[HSE] cubic perovskite BaMoO3 in Pm-3m: calculated VBM–CBM gap = 0.00 eV